{"compound": "1T-MoS2", "observed": "MoS2 (molybdenite, P63/mmc): density 5.06 g/cm³", "method": "r2SCAN+D4", "ρ_calc [g cm⁻³]": 4.93, "E_hull (compound itself excluded from the hull) [meV per atom]": 294, "density of states at the Fermi level [per eV per atom]": 0.36}
{"compound": "Cs4 F7 Li3", "space_group": "P321, #150", "method": "LDA", "net magnetization [Bohr magnetons per atom]": 0.0}
{"compound": "Br2 F6 Na3 Ta1", "space_group": "P-1, #2", "system": "(001) surface plane, a different cut", "method": "r2SCAN+rVV10", "remark": "perhaps lowered by a distortion", "γ_surf [J/m2]": 0.2}
{"compound": "As1 Cd1 Pt5", "space_group": "P4/mmm, #123", "method": "r2SCAN", "E_f [eV per atom]": -0.3}
{"compound": "Cs2 I4 Pt1", "space_group": "P4/mmm, #123", "method": "HSE06", "calculated band gap Eg [eV]": 2.4}
{"compound": "Al1 Cs3 Te3", "space_group": "P21/c, #14", "system": "Sb substituting for Te (Sb_Te)", "method": "r2SCAN+rVV10, against HSE06's band edges", "depth of the defect's deepest level from the nearer band edge [eV]": 1.33, "donor CTL below the CB minimum [eV]": 2.42, "depth of the impurity acceptor level above the top of the valence band [eV]": 1.33}
{"compound": "α-WB", "space_group": "I41/amd, #141", "system": "(105) surface plane", "method": "r2SCAN", "work function Φ [eV]": 5.0}
{"compound": "Ag11 Sb1", "space_group": "P-3m1, #164", "system": "(10-10) surface plane", "method": "r2SCAN", "work function Φ [eV]": 4.3}
{"compound": "beryllium-doped GaSe with a dopant concentration of 10^17.5 cm⁻³, grown at 900 °C and anion share 1", "method": "r2SCAN", "remark": "in holes, at the solubility limit", "doping limit in cm⁻³ (log10)": 17.31}
{"compound": "As1 La1 Rh1 Si2", "space_group": "I4mm, #107", "method": "r2SCAN", "ρ_calc [g cm⁻³]": 6.59, "cohesive energy [eV per atom]": 5.20, "density of states at the Fermi level [per eV per atom]": 0.292}
{"compound": "Hf1 Ni2 Pb2 Sc1", "space_group": "P-4m2, #115", "method": "r2SCAN", "net magnetization [Bohr magnetons per atom]": 0.0}
{"compound": "Al2 La1 Pt2", "space_group": "I4/mmm, #139", "method": "r2SCAN", "average volume per atom [A^3/atom]": 20}
{"compound": "In3 Zr1", "space_group": "I4/mmm, #139", "system": "(110) surface plane", "method": "r2SCAN+rVV10", "γ_surf [J/m2]": 1.3}
{"compound": "Lu1 Na1 S2", "space_group": "R-3m, #166", "system": "(0001) surface plane", "method": "r2SCAN", "γ_surf [J/m2]": 0.6}
{"compound": "AlSbO4", "space_group": "Cmmm", "method": "r2SCAN", "average volume per atom [A^3/atom]": 10}
{"compound": "ScAlO3", "space_group": "R-3", "method": "DD-r2SCANH", "calculated band gap Eg [eV]": 7.7}